Simulation summary

CoAl3 (P63/mmc)
functional: HSE06
remark: doubtful: it includes the strain energy of another functional's geometry
ΔEf: -0.31 eV atom⁻¹
lab value: CoAl3 (phase not stated): formation enthalpy = -36.4 kcal/mol (298 K)

MnCoCuAl (F-43m)
functional: MACE-MPA-0 (machine-learned potential)
ΔH_mix relative to MnCo2Al (Fm-3m) and MnCu2Al (Fm-3m): 45.77 meV per atom

rhombohedral Sc2GaAl2N5 (R3m, No. 160), neutral Sc vacancy (site 2 of 2), 40 atoms per supercell, pure elements as reference
functional: r2SCAN-L
remark: doubtful: it includes the strain energy of another functional's geometry
formation energy E_f: 8.36 eV

tetragonal Mg8Bi (I4/mmm, No. 139), neutral Mg vacancy (next to 2 Bi and 10 Mg), 72-site supercell
functional: r²SCAN
average nearest-neighbor outward relaxation at the defect site: -0.024 Å
largest host-atom relaxation distance: 0.081 Å

Ga3AlN2As2 (Cm)
functional: PBEsol
density of states within about 0.2 eV of the Fermi energy: 0.131 states/eV per atom

orthorhombic Au3In3Sn2 (Pmm2, No. 25), (1 1 0) face, 9.5-Å-thick slab
functional: PBEsol
density of states within about 0.2 eV of the Fermi energy: 0.391 states/eV per atom

hexagonal CdZn2S2Se (P6_3mc, No. 186), (10-10) face, 6.8-Å-thick slab
functional: vdW-DF3-opt2
ionization potential: 5.98 eV

tetragonal LaCoPdSb2 (P4/nmm, No. 129), (1 1 0) face, 9.0-Å-thick slab
functional: vdW-DF2
work function: 3.99 eV

211 MAX phase V2AlC, neutral N interstitial defect, 32 atoms per supercell, pure elements as reference
functional: LDA
remark: doubtful: it includes the strain energy of another functional's geometry
formation energy E_f: -1.44 eV

Ru4Zn2GaGe (P4/mmm), neutral Ga vacancy, 32-atom cell
functional: PBEsol
density of states within about 0.4 eV of the Fermi energy: 1.094 states/eV per atom

rhombohedral Ti8C4NO3 (R-3m, No. 166), neutral N-on-C antisite (site 2 of 2), 32 atoms per supercell, pure elements as reference
functional: HSE06
remark: doubtful: it includes the strain energy of another functional's geometry
formation energy E_f: -1.43 eV

monoclinic Mo3W5N8 (C2/m, No. 12)
functional: PET-OMat-S (machine-learned potential)
polycrystalline shear wave velocity: 3.911 km/s
θD^el: 597.5 K

Pt3In4 (R-3m), Cd substituting for In (7-fold site), 1 in 16
functional: r²SCAN
cell length a: 4.194 Å
unit-cell parameter c: 28.99 Å
average bond length at the dopant site (7 nearest neighbors): 2.859 Å
relative change in mean atomic volume: -0.122 %

Y3NiPtAg3 (P-62c)
functional: PBEsol
density of states within about 0.4 eV of the Fermi energy: 0.613 states/eV per atom
ΔH_mix relative to Y3Pt2Ag3 (P-62m) and Y3Ni2Ag3 (P-62m): 4.894 meV per atom

monoclinic Sc4FeGa (C2/c, No. 15), (0 0 1) face, 10.6-Å-thick slab
functional: LDA
remark: doubtful: it includes the strain energy of another functional's geometry
γ_surf: 1.63 J m⁻²

monoclinic Co5Ag3 (P2/m, No. 10), neutral C interstitial defect, 32-atom simulation cell, Ag-rich chemical potentials
functional: r²SCAN
remark: doubtful: it includes the strain energy of another functional's geometry
formation energy E_f: 1.68 eV

NbSn4S6Se4 (P3m1), Bi substituting for Se (site 3 of 4), 1 in 12
functional: PET-OMat-S (machine-learned potential)
remark: doubtful: it includes the strain energy of another functional's geometry
substitution energy: 1.06 eV

YSc3Al2N6 (P2/m), neutral Sc vacancy (site 2 of 2), 24-atom cell, from the pure elements
functional: PBEsol
remark: doubtful: a reported test of magnetic order or of stability may not show what is said of it
formation energy E_f: 8.31 eV

HfV2O7 (Pa-3), Pb substituting for V, 1 in 8
functional: PBEsol
calculated largest spacing between adjacent energy levels near the Fermi level: 2.496 eV
calculated gap between the highest occupied and lowest unoccupied levels: 0.000 eV

rhombohedral GaScO3 (R3c, No. 161)
functional: PBEsol
calculated band gap: 3.87 eV

tetragonal Cu3AsSe4 (I-42m, No. 121), Pd atom occupying an As lattice site, 1/4 substitution
functional: r2SCAN+rVV10
remark: doubtful: it includes the strain energy of another functional's geometry
substitution energy: 0.09 eV

monoclinic Mo4WAl (C2/m, No. 12)
functional: HSE06
cell volume per atom: 15.3 Å³/atom

monoclinic Ba2Zn3In2 (C2/m, No. 12), neutral Zn vacancy (6-fold site), 28 atoms per supercell, pure elements as reference
functional: LDA
remark: doubtful: it includes the strain energy of another functional's geometry
formation energy E_f: 0.69 eV

Sc6AlSn (P4/mmm), Cd substituting for Sn, 1 in 4
functional: r²SCAN
cell length a: 4.467 Å
unit-cell parameter c: 8.933 Å
average bond length at the dopant site (12 nearest neighbors): 3.190 Å
relative change in mean atomic volume: -0.077 %

trigonal MoN (P31c, No. 159), Zn atom occupying a Mo lattice site (site 1 of 2), 1/24 substitution
functional: r²SCAN
density of states within about 0.4 eV of the Fermi energy: 0.367 states/eV per atom

tetragonal TaNb4 (I4/m, No. 87), (0 0 1) face, 9.8-Å-thick slab
functional: r²SCAN
work function: 3.53 eV

tetragonal BaMgAu2Ga (I-4m2, No. 119), neutral Au vacancy, 25-site supercell
functional: r2SCAN+D3(BJ)
density of states within about 0.4 eV of the Fermi energy: 0.511 states/eV per atom

IrPt3Ge4 (Pm), neutral Ge vacancy (next to 2 Ge, 1 Ir and 5 Pt), 32-atom cell
functional: PBEsol
density of states within about 0.4 eV of the Fermi energy: 0.289 states/eV per atom

hexagonal CaPt4Al6 (P-6m2, No. 187)
functional: r2SCAN+SOC
density of states within about 0.4 eV of the Fermi energy: 0.354 states/eV per atom

orthorhombic Ag2ClF2 (Fddd, No. 70), Br atom occupying a Cl lattice site, 1/6 substitution
functional: HSE06
remark: doubtful: the cells may differ in a second way, such as a distortion that only some of them made, so their differences needn't come from the stated change
substitution energy: -0.01 eV

Li2NiO2, (0001) film, about 10 Å thick
functional: PBEsol
E_vac − E_CBM: 1.21 eV

orthorhombic V2TiMoO8 (Immm, No. 71), (0 0 1) face, 9.8-Å-thick slab
functional: LDA
magnetization M: 0.24 μB per atom